First-principles data

Calculations on CuC2N2O2 [P-1] with r²SCAN+D3(BJ) (remark: not the ground state; without LO-TO splitting) yield a top zone-centre optical mode of 2287 cm-1.
Calculations on Sr₄SbCl₅ [Immm] with PET-OMat-S (machine-learned potential) (remark: without LO-TO splitting) yield a top zone-centre optical mode of 188 cm-1.
Calculations on Hf4W [I4/m] with DFT (LDA) (remark: without LO-TO splitting) yield a top zone-centre optical mode of 161 cm-1.
Calculations on Y₇InO₁₂ [Pm] with SevenNet-0 (machine-learned potential) (remark: without LO-TO splitting) yield a top zone-centre optical mode of 590 cm-1.
With PET-OMAD-S (machine-learned potential), we obtain for CsPSSe₂ [Immm] (+0.8% [100] uniaxial strain) (remark: without LO-TO splitting) a top zone-centre optical mode of 505 cm-1.
Calculations on TiSn₂ [I4/mcm] with DFT-r2SCAN (remark: without LO-TO splitting) yield a top zone-centre optical mode of 284 cm-1.
With DFT-r2SCAN, we obtain for Cs₂BiOF₅ [I4mm] (at the lattice parameters of Cs₂VOF₅) (remark: without LO-TO splitting) a top zone-centre optical mode of 695 cm-1.
Calculations on PdAuZn [Cm] (-0.75% biaxial strain parallel to (001)) with DFT-r2SCAN (remark: without LO-TO splitting) yield a top zone-centre optical mode of 192 cm-1.